Computed values

We ran r2SCAN+SOC on a (100) slab of calcium palladium gallium germanide CaPdGa₂Ge (space group I4mm, No. 107) (d_slab = 8.2 Å) (remark: doubtful: it includes the strain energy of another functional's geometry) and found that its surface energy is 0.94 J/m2. When the (110) surface of Ti2GeO6 (space group C2/c) (7.7 Å film) is calculated with r2SCAN meta-GGA (remark: doubtful: it includes the strain energy of another functional's geometry), the surface energy is 0.25 J/m2. We ran HSE06 hybrid DFT on a (112̄0) slab of PdAu₃Sn₆ intermetallic (space group P3m1, No. 156) (d_slab = 4.5 Å) (remark: doubtful: it includes the strain energy of another functional's geometry) and found that its surface energy is 0.60 J/m2. We ran SevenNet-l3i5 (machine-learned potential) on a (010) slab of Y₈ZnAl₂ intermetallic (space group C2/m, No. 12) (d_slab = 7.6 Å) and found that its surface energy is 0.68 J/m2.